First-principles data

When a near-interface V_As–H defect at Al2O3 on the cation-terminated In0.5Ga0.5As(001) surface (4.9 Å into the In0.5Ga0.5As from interface 1, its upper cation-terminated (001) face against Al2O3) is calculated with r2SCAN (remark: one site in one model; this method missed its lab check), the Ga-H bond length (charge state +2) is 1.595 Å, the harmonic Ga-H stretch wavenumber (charge state +2) is 1683 cm-1, the anharmonic Ga-H stretch wavenumber (charge state +2) is 1585 cm-1, the harmonic Ga-D stretch wavenumber (charge state +2) is 1199 cm-1 and the anharmonic Ga-D stretch wavenumber (charge state +2) is 1149 cm-1.